Computed values

## AlB4InMn4 in #65, spins ferromagnetic
r²SCAN results
remark: doubtful: it includes the strain energy of another functional's geometry
formation energy: -0.15 eV/atom

## NiPt3Si4 in #26
SevenNet-l3i5 (machine-learned potential) results
remark: without LO-TO splitting
highest zone-center phonon: 390 cm-1